Simulation summary

Within DD-RSH-CAM, a substitutional P impurity at the O site (PO) in magnesium aluminate spinel [Fd-3m] (remark: this method missed its lab check on levels) is found to have a FWHM at room temperature of the luminescence from hole capture by a centre of charge -1 of 0.80 eV. Within r2SCAN, a Ga atom (bonded to 4 O; 3.41 Å from the defect) (the higher in shift of 2 such) at an O vacancy with two H 4.0 and 5.8 Å away (charge +2; as one H on metal and a hydroxyl; the missing O was bonded to 3 Ga; the metals nearest to the vacant site are Ga at 2.1 Å, Ga at 2.2 Å, Ga at 2.6 Å, Ga at 2.8 Å and Ga at 3.0 Å) in amorphous oxide of In and Ga in the atomic ratio 1:5 (remark: not checked against measurements; a learned potential made the glass; includes a lasting rearrangement of the glass; without the cell's charged background, about 0.2 eV higher per unit of positive charge; with the core hole its sign may differ) is found to have a ΔE_B(Ga 1s, initial state) with respect to the pristine-film Ga average of 0.51 eV and a Ga 1s binding energy shift without final-state effects, relative to the same atom in the absence of the defect of 0.27 eV. An O atom (bonded to 3 In; to 2 In and 1 Ga without the defect; 2.27 Å from the defect) at an O vacancy (charge 0; the missing O was bonded to 2 In and 2 Ga; nearest metals Ga at 1.7 Å, Ga at 1.8 Å, In at 2.0 Å, In at 2.4 Å and In at 3.5 Å) in a-InGaZnO (In:Ga:Zn = 3:2:1) was studied in r2SCAN (remark: such values missed their lab check; a learned potential made the glass; includes a lasting rearrangement of the glass), where its C_Q (e²qQ/h) of ¹⁷O equals 5.51 MHz and its electric-field-gradient (EFG) asymmetry η equals 0.81. An O atom (bonded to 2 In and 1 Ga; 1.59 Å from the defect) at interstitial H (charge +1; as a hydroxyl; nearest metals Ga at 2.4 Å, Ga at 2.5 Å, In at 2.6 Å, Ga at 2.9 Å and In at 3.3 Å) in amorphous oxide of In and Ga in the atomic ratio 1:2 was studied in LAK on r2SCAN geometries (remark: such values missed their lab check; a learned potential made the glass; includes a lasting rearrangement of the glass), where its C_Q (e²qQ/h) of ¹⁷O equals -3.54 MHz.